Simulation summary

[CHGNet 0.3.0 (machine-learned potential)] rock-salt lead(II) selenide(110) slab, film 15.4 angstroms in thickness: surface energy = 0.2 J m⁻²
[MEAM (force field)] NiAl2 in P-3m1, (11-20) surface, 4.2 Å film: surface energy = 1.2 J m⁻²
[PET-OMat-S (machine-learned potential)] Ga2Al3As4Sb in R3m, (11-20) surface, 8.2 Å film: surface energy = 0.6 J m⁻²
[PBEsol] rock-salt YSe in Fm-3m, (001) surface, 8.5 Å film: surface energy = 0.5 J m⁻²
[PBEsol] Sc3Al(111) slab in Pm-3m, #221, film 10.1 angstroms in thickness: surface energy = 1.4 J m⁻²
[PBEsol] In2GaP2As in Imm2, (100) surface, 8.2 Å film: surface energy = 0.6 J m⁻²
[r2SCAN] ZrTiC2(11-20) slab in R-3m, #166, film 9.6 angstroms in thickness (remark: doubtful: it includes the strain energy of another functional's geometry): surface energy = 3.5 J m⁻²
[PBEsol] LuSc2N3(010) slab in Immm, #71, film 4.6 angstroms in thickness (remark: doubtful: it includes the strain energy of another functional's geometry): surface energy = 1.3 J m⁻²
[MACE-MPA-0 (machine-learned potential)] PbHgS2(11-20) slab in R3m, #160, film 6.1 angstroms in thickness: surface energy = 0.2 J m⁻²
[PBEsol] titanium(II) sulfide (TiS) in P-6m2, #187, (11-20) surface, film 11.3 angstroms in thickness: surface energy = 2.0 J m⁻²
[PBEsol] TiAgAl2(110) slab in P4/mmm, #123, film 8.1 angstroms in thickness: surface energy = 1.5 J m⁻²
[PBE] ZnTiMoO6(010) slab in Cm, #8, film 7.3 angstroms in thickness (remark: doubtful: it includes the strain energy of another functional's geometry): surface energy = 0.4 J m⁻²
[PBE] In2PAs(11-20) slab in R3m, #160, film 4.3 angstroms in thickness: surface energy = 0.4 J m⁻²
[PET-MAD-S 1.6 (machine-learned potential)] C40 niobium disilicide(0001) slab in P6_222, #180, film 4.4 angstroms in thickness: surface energy = 2.2 J m⁻²
[PBEsol] PtNiSi2 in P4mm, (110) surface, 4.6 Å film: surface energy = 1.0 J m⁻²
[PBEsol] CuGaSeTe(010) slab in Cc, #9, film 4.1 angstroms in thickness: surface energy = 0.3 J m⁻²